Simulation summary

orthorhombic Co2Ge [Pnma] by DFT (PBEsol) -> density of states within about 0.4 eV of the Fermi level 1.066 states/eV per atom, spin polarisation near the Fermi level -15.94 %, largest spin moment on one atom 0.494 μB